Relaxed structures from a DFT study of an ordered monolayer of the carboxylic acid C13H26O2 (R-COOH → RCOO* + H*, R = dodecyl, H* on a surface anion) on bare hexagonal La2O3(0001)

They can include metastable forms, forms that only their symmetry keeps from distorting, and reference structures, such as a clean host or a free molecule. Many lattices were held, and may come from another functional. Learned potentials proposed many of the starting structures, and made any amorphous part.

A slab (26 C, 52 H, 20 La and 34 O atoms), relaxed in rev-vdW-DF2 with the first 25 atoms held:
132
Lattice="-9.8216 3.4023 0 0 -6.8046 0 0 0 48" pbc="T T F"
O -1.966 -5.671 1
O -7.859 -2.269 1
O -3.93 -2.269 1
O -0.001 -2.269 1
O -5.894 1.134 1
La -3.93 -4.537 1.603
La -0.001 -4.537 1.603
La -5.894 -1.135 1.603
La -1.965 -1.135 1.603
La -7.858 2.267 1.603
O -5.895 -3.402 3.106
O -1.966 -3.402 3.106
O -7.859 0 3.106
O -3.931 0 3.106
O -0.002 0 3.106
La -1.969 -5.674 4.585
La -7.862 -2.271 4.585
La -3.933 -2.271 4.585
La -0.005 -2.271 4.585
La -5.898 1.131 4.585
O -3.933 -4.539 5.241
O -0.004 -4.539 5.241
O -5.897 -1.137 5.241
O -1.968 -1.137 5.241
O -7.861 2.265 5.241
O -1.923 -5.696 7.002
O -5.947 1.094 6.983
O -7.797 -2.26 7.094
O -0.067 -2.254 7.09
O -3.929 -2.24 7.12
La -3.936 -4.58 7.673
La -9.804 -1.135 7.696
La -7.871 2.252 7.685
La -5.838 -1.098 7.756
La -2.023 -1.078 7.756
O -4.022 0.346 8.99
O -5.969 -3.797 9.319
O -8.092 0.059 9.332
O -1.74 -3.884 9.411
O -9.541 -3.378 9.358
O -2.164 -1.276 10.264
O -5.743 -1.291 10.591
La -5.792 1.017 10.622
La -1.936 -5.804 10.746
La -7.774 -2.347 10.67
La -0.094 -2.307 10.687
La -3.887 -2.617 11.07
O -3.893 -4.894 11.558
O -9.719 -1.163 11.703
O -7.798 2.125 11.695
O -0.741 -0.514 12.628
H -7.829 2.427 12.626
H -9.622 -1.287 12.669
O -1.8 -2.478 12.805
O -7.267 -2.054 13.13
O -5.024 -2.264 13.241
C -1.52 -1.315 13.265
C -6.114 -1.656 13.506
H -5.303 0.3 13.735
H -7.848 0.583 13.704
H -2.979 1.003 13.871
C -5.996 -0.364 14.297
H -1.348 -5.645 14.536
C -2.122 -0.865 14.578
C -7.286 0.375 14.632
H -3.069 -1.411 14.713
C -2.316 0.649 14.687
H -6.284 -4.513 14.779
H -8.698 2.884 14.837
H -5.439 -0.601 15.222
H -7.941 -0.273 15.241
H -3.859 -3.933 15.283
H -1.439 -1.218 15.377
C -6.978 1.672 15.383
C -8.202 2.509 15.754
C -2.915 -5.733 16.027
H -2.247 -3.678 15.956
C -3.192 -4.234 16.115
H -7.059 -2.504 16.148
H -9.468 -1.811 16.086
H -3.856 0.518 16.204
H -6.424 1.42 16.309
H -8.944 1.87 16.273
C -7.837 -3.112 16.651
H -4.773 -2.029 16.736
H -2.233 0.77 16.848
C -9.021 -2.221 17.014
H -0.429 -3.145 17.347
C -3.814 -3.825 17.45
H -3.162 -1.763 17.416
H -9.813 -2.836 17.485
H -7.841 -0.47 17.497
H -4.755 -4.389 17.602
H -7.367 -3.494 17.58
C -4.101 -2.33 17.563
C -8.653 -1.071 17.951
H -5.63 -0.087 18.209
H -3.144 -4.131 18.278
C -0.01 -3.56 18.286
H -1.261 -1.102 18.63
H -0.822 -4.16 18.738
H -8.654 1.591 18.771
C -4.73 -1.932 18.897
H -8.231 -1.483 18.889
H -4.019 0.11 18.905
H -5.685 -2.475 19.03
C -4.975 -0.43 19.034
C -9.466 0.989 19.227
C -0.821 -1.499 19.568
H -4.074 -2.269 19.724
H -6.415 1.853 19.701
H -2.076 -5.812 19.9
H -9.462 -3.142 19.985
H -1.622 -2.093 20.049
H -9.044 0.571 20.162
C -5.604 -0.04 20.372
H -4.827 -4.826 20.469
H -6.578 -0.555 20.483
C -0.437 -0.329 20.476
C -5.806 1.465 20.542
C -1.616 -6.222 20.815
H -7.265 -3.038 21.214
H -4.969 -0.416 21.197
H -1.307 -5.372 21.445
H -2.403 0.031 21.357
H -9.813 2.679 21.408
H -7.461 1.33 21.922
C -6.48 1.837 21.863
C -6.664 -3.46 22.037
H -5.693 -2.939 22.035
H -5.88 1.437 22.701
H -7.175 -3.218 22.982

A slab (26 C, 52 H, 20 La and 34 O atoms), relaxed in rev-vdW-DF2 with the first 25 atoms held:
132
Lattice="-9.8216 3.4023 0 0 -6.8046 0 0 0 48" pbc="T T F"
O -1.966 -5.671 1
O -7.859 -2.269 1
O -3.93 -2.269 1
O -0.001 -2.269 1
O -5.894 1.134 1
La -3.93 -4.537 1.603
La -0.001 -4.537 1.603
La -5.894 -1.135 1.603
La -1.965 -1.135 1.603
La -7.858 2.267 1.603
O -5.895 -3.402 3.106
O -1.966 -3.402 3.106
O -7.859 0 3.106
O -3.931 0 3.106
O -0.002 0 3.106
La -1.969 -5.674 4.585
La -7.862 -2.271 4.585
La -3.933 -2.271 4.585
La -0.005 -2.271 4.585
La -5.898 1.131 4.585
O -3.933 -4.539 5.241
O -0.004 -4.539 5.241
O -5.897 -1.137 5.241
O -1.968 -1.137 5.241
O -7.861 2.265 5.241
O -1.9 -5.743 6.978
O -5.984 1.07 6.997
O -7.837 -2.203 7.122
O -0.011 -2.233 7.076
O -3.933 -2.235 7.166
La -3.938 -4.617 7.672
La -0.069 -4.497 7.724
La -5.862 -1.104 7.73
La -1.96 -1.128 7.733
La -7.84 2.314 7.749
O -5.843 -3.859 9.25
O -2.119 -3.896 9.177
O -3.913 0.322 9.189
O -9.478 -3.081 9.458
O -8.232 0.343 9.546
O -1.83 -1.33 10.193
O -5.86 -1.204 10.295
La -3.88 -2.437 10.559
La -2.111 -5.75 10.694
La -7.931 -1.923 10.775
La -5.756 1.139 10.776
La -9.686 1.414 11.038
O -3.925 -4.495 11.566
O -0.257 -4.359 11.742
O -7.65 -4.092 11.866
O -3.442 -0.761 12.488
O -7.217 -0.202 12.625
H -0.173 -4.246 12.712
O -1.246 -0.377 12.802
H -7.738 2.663 12.838
C -2.387 -0.772 13.224
C -7.767 0.344 13.661
O -8.955 0.783 13.663
H -6.098 -4.36 14.17
H -2.498 -2.396 14.574
C -2.513 -1.289 14.643
H -1.221 -5.586 14.842
H -5.961 -0.01 14.778
C -6.899 0.555 14.892
H -3.523 -1.024 14.998
C -6.607 2.056 15.075
H -0.445 -1.136 15.22
H -7.571 2.593 15.168
H -5.262 -2.445 15.55
C -1.426 -0.803 15.6
C -1.413 -6.091 15.808
H -7.437 0.178 15.779
H -2.412 -5.748 16.145
H -4.725 -4.872 16.134
H -0.031 -3.641 16.108
C -5.727 -4.424 16.282
C -5.587 -2.916 16.498
H -9.187 -2.627 16.494
H -1.574 -1.3 16.576
H -6.586 -2.489 16.722
C -0.358 -5.662 16.827
H -4.254 -0.507 16.962
C -0.281 -4.153 17.058
H -6.146 1.91 17.192
H -1.281 -3.776 17.352
H -3.603 -2.923 17.356
H -8.681 1.64 17.459
C -4.612 -2.544 17.615
H -0.557 -6.169 17.791
C -4.532 -1.041 17.89
H -8.091 -0.779 17.858
C -9.086 -0.377 18.139
H -5.539 -0.664 18.16
H -3.162 -5.459 18.332
C -8.969 1.124 18.396
H -4.9 -3.07 18.546
H -0.145 -1.875 18.661
H -2.537 -1.07 18.722
H -7.533 -3.327 18.8
C -3.538 -0.681 18.995
H -9.356 -0.89 19.082
C -3.437 0.82 19.267
H -6.978 1.066 19.25
C -7.975 1.48 19.502
H -4.434 1.209 19.552
C -7.853 -3.82 19.739
H -2.009 -3.625 19.667
H -3.82 -1.206 19.927
H -8.855 -3.405 19.968
H -1.434 -6.048 20.083
H -6.425 -1.474 20.111
C -2.425 -5.634 20.359
H -8.277 0.982 20.444
C -2.289 -4.133 20.61
H -5.888 -3.871 20.651
H -3.275 -3.717 20.895
C -6.888 -3.444 20.864
H -0.862 -1.747 21.026
C -6.761 -1.932 21.059
H -7.763 -1.509 21.259
H -2.712 0.665 21.301
H -0.278 -4.196 21.398
C -1.264 -3.787 21.692
H -7.224 -3.914 21.809
C -1.142 -2.285 21.947
H -4.798 -1.947 22.014
C -5.808 -1.539 22.187
H -2.1 -1.863 22.294
H -5.715 -0.444 22.276
H -1.539 -4.304 22.631
H -0.381 -2.061 22.711
H -6.159 -1.927 23.157

A slab (20 La and 30 O atoms), relaxed in rev-vdW-DF2 with the first 25 atoms held:
50
Lattice="-9.8216 3.4023 0 0 -6.8046 0 0 0 48" pbc="T T F"
O -1.966 -5.671 1
O -7.859 -2.269 1
O -3.93 -2.269 1
O -0.001 -2.269 1
O -5.894 1.134 1
La -3.93 -4.537 1.603
La -0.001 -4.537 1.603
La -5.894 -1.135 1.603
La -1.965 -1.135 1.603
La -7.858 2.267 1.603
O -5.895 -3.402 3.106
O -1.966 -3.402 3.106
O -7.859 0 3.106
O -3.931 0 3.106
O -0.002 0 3.106
La -1.969 -5.674 4.585
La -7.862 -2.271 4.585
La -3.933 -2.271 4.585
La -0.005 -2.271 4.585
La -5.898 1.131 4.585
O -3.933 -4.539 5.241
O -0.004 -4.539 5.241
O -5.897 -1.137 5.241
O -1.968 -1.137 5.241
O -7.861 2.265 5.241
O -1.968 -5.677 7.026
O -7.86 -2.27 7.027
O -3.931 -2.269 7.031
O -0.007 -2.27 7.033
O -5.899 1.131 7.028
La -3.932 -4.54 7.69
La -0.005 -4.542 7.691
La -5.897 -1.134 7.689
La -1.969 -1.135 7.688
La -7.861 2.269 7.689
O -9.819 -3.396 9.173
O -5.895 -3.403 9.178
O -1.973 -3.424 9.176
O -7.862 -0.002 9.178
O -3.937 0.007 9.174
La -1.967 -5.668 10.685
La -7.859 -2.27 10.69
La -3.932 -2.273 10.685
La -9.82 1.131 10.686
La -5.895 1.131 10.689
O -3.933 -4.536 11.308
O 0 -4.535 11.306
O -5.894 -1.136 11.303
O -1.966 -1.137 11.286
O -7.861 2.266 11.303
